Crystal  Space group  System  Functional  Result
Pt2Pd  I4/mmm  -  HISS  D(E) averaged from about 0.4 eV below to about 0.4 eV above EF 1.021 states/eV per atom
Ni₂HfGe₂  I4/mmm  neutral point defect V_Ni, 25 atoms/cell  PBEsol  D(E) averaged from about 0.4 eV below to about 0.4 eV above EF 0.575 states/eV per atom
Ru₆ZnSi₅  C2/m  neutral point defect Zn_Si (site 2 of 3), 24 atoms/cell  HSEsol  D(E) averaged from about 0.4 eV below to about 0.4 eV above EF 0.273 states/eV per atom
Ge₂Te  P2₁/m  -  HSE12s+SOC  D(E) averaged from about 0.4 eV below to about 0.4 eV above EF 0.104 states/eV per atom
Sr₂RuPt₃Ge₄  P4̄m2  neutral point defect V_Pt (5-fold site), 30 atoms/cell  PBEsol  D(E) averaged from about 0.4 eV below to about 0.4 eV above EF 0.419 states/eV per atom
PtPdAg14  Amm2  neutral Pt-on-Ag antisite (site 5 of 7), 32-atom cell  r²SCAN  D(E) averaged from about 0.4 eV below to about 0.4 eV above EF 0.325 states/eV per atom
Mn₃TeO₈  P2  neutral point defect Liᵢ, 24 atoms/cell  r²SCAN  D(E) averaged from about 0.4 eV below to about 0.4 eV above EF 0.180 states/eV per atom; spin polarization ratio near the Fermi energy 98.46 %; M_tot per cell 23 μB; highest spin magnetic moment among all atomic sites 3.474 μB
LaCu₂Bi₂S₂O₄  C2/m  point defect Cl_S, 1/8 substitution  r2SCAN+D3(BJ)  D(E) averaged from about 0.4 eV below to about 0.4 eV above EF 0.275 states/eV per atom